| Crystal | Case | Theory | Remark | Result |
|---|---|---|---|---|
| near-interface N vacancy in Al₂SiO₅/GaN(0001) | d = 1.5 Å from interface 1 into GaN, (0001) Ga-face of GaN abutting Al₂SiO₅, NN: 4 Ga | HSE06 | one site in one model; one charge is only metastable; the defect moves or rebonds away from this site; this method missed its lab check; includes rebonding | vertical charge transition level above the GaN VBM (charge 0 → +1) 1.78 eV; lattice relaxation energy following the vertical 0 → +1 transition 1.66 eV; ΔQ (+1/0) 16.8 amu^½ Å |
| Ga vacancy near the interface of SiO₂ on the polar faces of GaN | GaN side of interface 1, the Ga-face (0001) of GaN facing SiO₂, 0.6 Å in, 3 N and 1 O neighbours | HSE06 | one site in one model; a metastable level; a nearby site is lower; a lower state of another sort isn't counted; includes a wider rearrangement of the stack; the carrier is trapped on other atoms nearby; this method missed its lab check; includes rebonding | vertical charge transition level above the GaN VBM (charge 0 → -1) 4.00 eV; lattice relaxation energy following the vertical 0 → -1 transition 1.06 eV; vertical charge transition level above the GaN VBM (charge -1 → 0) 0.42 eV; lattice relaxation energy following the vertical -1 → 0 transition 2.53 eV; ΔQ (0/-1) 29.9 amu^½ Å |
| interstitial H near the interface of pseudomorphic Al0.5Ga0.5N on GaN(0001) | 6.3 Å into the Al0.5Ga0.5N from interface 1, the Ga face, (0001), of GaN against Al0.5Ga0.5N, bonded to 1 Ga + 1 N at charge +1, bonded to 1 Al + 2 Ga at charge -1 | HSE06 | one site in one model; a metastable level; the H stays a proton, with its electrons on the stack's own atoms; its depth differs with its charge; this method missed its lab check; includes rebonding | vertical charge transition level above the GaN VBM (charge -1 → 0) 0.97 eV; lattice relaxation energy following the vertical -1 → 0 transition 1.03 eV; ΔQ (0/-1) 5.4 amu^½ Å |